Computed values

r2SCAN run on KSeF5 in No. 62 finished: CBM effective mass = 1.20 m0
r2SCAN run on LaMg2GeSi in I4mm finished: unscreened Drude plasma frequency ħω_p = 4.68 eV, unscreened plasma energy (minimum over polarisation directions) = 3.28 eV, lowest plasmon energy ħω_pl = 13.61 eV, percentage of solar radiation absorbed by an opaque slab = 46 %, visible light transmittance of a 10 nm film = 24 %, bandwidth of hyperbolic dispersion = 0.11 eV
r2SCAN run on Y6BS5 in No. 12 finished: C46 = 21.5 GPa
r2SCAN + SOC run on La3AlVSe7 in P63 finished: magnetic anisotropy constant K = -0.044 MJ/m³, magnetocrystalline anisotropy (MCA) = -0.084 meV per magnetic atom
r2SCAN run on RhAsS in Pca21 finished: C44 = 83.3 GPa, C55 = 81.7 GPa, C66 = 83.9 GPa
r2SCAN run on SrRhSn3 in No. 107 finished: electric field gradient Vzz at Sr = 1.13 ×10²¹ V/m², η of the EFG at Sr = 0.00, Sr quadrupolar coupling magnitude = 8.33 MHz, highest-frequency Sr NQR line = 1.39 MHz, electric field gradient Vzz at Rh = -0.45 ×10²¹ V/m², η of the EFG at Rh = 0.00
r2SCAN+rVV10 run on AcThTe6 in No. 38 finished: reflectivity for light of wavelength 450 nm = 31 %, reflectivity for light of wavelength 550 nm = 36 %, reflectivity for light of wavelength 633 nm = 49 %, reflectivity for light of wavelength 650 nm = 52 %
r2SCAN run on Ca3YB24 in No. 65 finished: visible light transmittance of a 10 nm film = 76 %, bandwidth of hyperbolic dispersion = 0.00 eV, interband ε2 averaged over 800–2500 nm = 2.3
r2SCAN run on Sc2ZrAuN in P4/mmm finished: N 2p electron count per atom (filled states) = 4.2, barycentre of the filled part of the N 2p band referenced to the Fermi energy = -4.49 eV
r2SCAN run on La2Co2Sn in C2/c finished: density of states at the Fermi level with spin-orbit coupling = 0.66 per eV per atom
r2SCAN run on CaP7 in P21/c finished: volume per atom = 20.6 A^3/atom
r2SCAN run on La5NiPb3 in No. 193 finished: electric field gradient Vzz at Pb = 29.2 ×10²¹ V/m², η of the EFG at Pb = 0.34